compound	space group	system	theory	remark	result
alpha-alumina	-	chlorine–zirconium defect pair (Cl_O–Zr_Al), charge 0, spin 1, about C1 symmetry, nucleus: Zr with 5 O at 2.11 to 2.31 Å and 1 Cl at 2.35 Å, part of the defect and with the most spin	DD-PBE0 on HSE06 geometries	hardly checked against measurements for such a metal; the ground state is unsure; the orbital term is left out, and may be large; the isotropic part lacks core polarization	⁹¹Zr dipolar hyperfine term T (A∥ = a_iso + 2T) -10.5 MHz
Nb-substituted α-Ga2O3 (R-3c) ([Nb] = 2.6×10²¹ cm⁻³, 6.25% of Ga sites)	-	periodically repeated neutral dopants, lattice constants fixed at the undoped r2SCAN values, no SOC	LAK on r²SCAN geometries	the same calculation in HSE06 missed its lab check	calculated ΔEg on doping (host-like band edges) 0.303 eV
gaseous RhClF2	-	-	ωB97X-D3(BJ)	-	μ 1.71 D
dissociation of Cl from adsorbed SiCl3OC(CH3)(CHC(CH3)(O)), leaving SiCl2OC(CH3)(CHC(CH3)(O))* with Cl* also adsorbed, on the Co/Si-terminated (110) facet of CoSi2	-	-	harmonic transition-state theory on r²SCAN+rVV10//rev-vdW-DF2	the same calculation in rev-vdW-DF2 missed its lab check on barriers; a lower, chelated state may have been missed; DFT didn't follow the whole path	log10 kf(200 °C) in s⁻¹ 6.8; log10 kf(300 °C) in s⁻¹ 7.8; log10 kf(400 °C) in s⁻¹ 8.4
one Mo atom on suspended single-layer 1T-PtS2 with a closest-spaced pair of V_S, one per face	-	-	RPBE on r²SCAN+rVV10 geometries	not checked against measurements; the empty opening is metastable; assumes that the spin changes freely; leaving the opening costs more; at its deepest site the atom has taken the place of one Pt, which it pushed off; a lower state that displaces an atom of the sheet isn't counted	penetration barrier through the sheet from the most stable site 1.50 eV
BF3 on hydroxylated wurtzite-phase ZnO(0001) carrying 5.6 μ-OH groups per nm²	-	0.92 intact molecules per nm²	r²SCAN+rVV10	the slab has an unscreened polarization field; a bond of the surface opens	shortest adsorbate–surface F–Zn distance 2.09 angstrom; shortest adsorbate–surface B–O distance 1.43 angstrom; largest-magnitude change in B-F bond length on adsorption (signed) 0.168 angstrom
PtAl2	Fm-3m	fluorite-type structure, in biaxial tension in (110), equal strains in the plane, free along its normal	RPBE	-	average in-plane true stress at 0.8% biaxial strain 1.30 GPa; average in-plane true stress at 2% biaxial strain 2.74 GPa; average in-plane true stress at 3% biaxial strain 3.61 GPa
elementary step H2* → 2H* on Ir(111) with a N precoverage of 5.8 × 10¹⁴ atoms/cm²	-	slab cell with a surface area of 1.03 nm²	r²SCAN+rVV10//rev-vdW-DF2	the same calculation in rev-vdW-DF2 missed its lab check on clean surfaces' barriers; the saddle is mainly another motion than the bond's breaking; the clean surface's value is doubtful; the top lies below the separated reactants or products	ΔΔE_TS (covered − clean, each vs. gas phase) -0.06 eV
4H-silicon carbide	P6_3mc	fluorine–gallium defect pair (F_C–Ga_Si), 4H polytype, charge state 0, Si site: 4 C neighbours at 1.89–1.90 Å, C site: 4 Si neighbours at 1.89 Å	r²SCAN	such values missed their lab check	mean initial-state C 1s binding energy shift of 2 atoms at 3.2 Å from the defect centre, relative to the pristine crystal 0.35 eV; mean initial-state Si 2p binding energy shift of 2 atoms at 3.6 Å from the defect centre, relative to the pristine crystal -0.10 eV; mean initial-state Si 2p binding energy shift of 2 atoms at 3.8 Å from the defect centre, relative to the pristine crystal -0.07 eV; initial-state ΔBE(C 1s) vs. defect-free crystal (single atom at r = 3.9 Å from defect center) 0.33 eV; initial-state ΔBE(C 1s) vs. defect-free crystal (single atom at r = 5.2 Å from defect center) 0.20 eV; initial-state ΔBE(Si 2p) vs. defect-free crystal (single atom at r = 5.4 Å from defect center) 0.20 eV
Al3InP4	P-43m	copper-for-indium substitution, ordered structure, atoms exchanged with the bulk elements	rev-vdW-DF2 with HSE06 band edges	not checked against measurements	defect formation energy with EF halfway between the VBM and CBM 1.51 eV; most stable charge state with the Fermi level at midgap -1 e
diffusion of B in the plane of the coincidence interface of Cu(111) with Si-terminated 3C-SiC(111)	-	near-coincidence 13:9 cell, rotated through 13.9°, SiC layer under -1.4% and -1.4% in-plane strain	RPBE	the same calculation in r2SCAN missed its lab check; an idealized interface	ΔE_seg (reference: most stable solute site in bulk Cu, negative = segregation favored) -0.87 eV
F adatom on bare InP(110)	-	-	transition-state theory on PBEsol with r²SCAN+rVV10's prefactor	the same calculation in r2SCAN+rVV10 missed its lab check on barriers	site-to-site jump frequency per path along the second-easiest direction at 25 °C 16 s⁻¹; site-to-site jump frequency per path along the second-easiest direction at 100 °C 2900 s⁻¹; site-to-site jump frequency per path along the second-easiest direction at 250 °C 1.1e+06 s⁻¹; site-to-site jump frequency per path along the second-easiest direction at 400 °C 3.1e+07 s⁻¹